pristine surface of amorphous InGaZnO$_4$, surface Zn atom (bonded to 3 O, and to O of the adsorbate; 1.7 Å below the adsorbate-free surface's top heavy atom) beside intact adsorbed RuO4, surface coverage 0.86 nm⁻² by r2SCAN on r2SCAN+rVV10 geometries (remark: one small patch, and a learned potential made the glass) => Bader atomic charge q(Zn) in the electronic ground state 1.31 e, Bader charge on Zn in the core-hole state, including the charge of the hole 1.89 e
zinc oxide, Zn vacancy next to a H interstitial, charge state -1 by r²SCAN => Zn Bader charge averaged over 2 atoms located 3.4 Å from the center of the defect 1.27 e, Zn Bader charge averaged over 2 atoms located 3.6 Å from the center of the defect 1.27 e